Formula	System	Functional	Remark	Binding energy of occupied level 10, counted from the highest, with levels of like energy grouped [eV]	Binding energy of occupied level 11, counted from the highest, with levels of like energy grouped [eV]	Binding energy of occupied level 12, counted from the highest, with levels of like energy grouped [eV]	Binding energy of occupied level 13, counted from the highest, with levels of like energy grouped [eV]	Binding energy of occupied level 14, counted from the highest, with levels of like energy grouped [eV]	Binding energy of occupied level 15, counted from the highest, with levels of like energy grouped [eV]
gaseous CHF2CHF2	name: 1,1,2,2-tetrafluoroethane	G0W0@ωB97X-D3(BJ)//ωB97X-D3(BJ)	not checked against measurements	20.1	20.1	20.5	23.1	25.9	38.4